Simulation summary

O vacancy whose neighbors include 2 N in place of 2 O, near the interface of a-SiO2 on a-InGaZnO4, at a depth of 0.7 Å in amorphous InGaZnO4 from interface 2 | hybrid DFT (HSE06) (remark: one site in one model; shallow levels aren't counted; its depth differs with its charge) | equilibrium trap charge state with E_F at E_v of a-InGaZnO4 2 e | defect charge state with the Fermi level at the conduction band edge of amorphous InGaZnO4 1 e
aluminum on the gallium site with added fluorine near the interface of a-HfO2 on a-InGaZnO4, at a depth of 1.0 Å in amorphous InGaZnO4 from interface 1 | DFT (r2SCAN) (remark: one site in one model; shallow levels aren't counted; the passivant doesn't stay bonded at the defect; includes a wider rearrangement of the stack) | equilibrium trap charge state with E_F at E_v of a-InGaZnO4 1 e | defect charge state with the Fermi level at the conduction band edge of amorphous InGaZnO4 -1 e
N on O's site near the interface of amorphous Al2O3 on amorphous InGaZnO4, 6.5 Å into the amorphous InGaZnO4 from interface 1 | HISS (remark: one site in one model; shallow levels aren't counted; includes a wider rearrangement of the stack; a more oxidized form may be more stable; its depth differs with its charge) | equilibrium trap charge state with E_F at E_v of a-InGaZnO4 5 e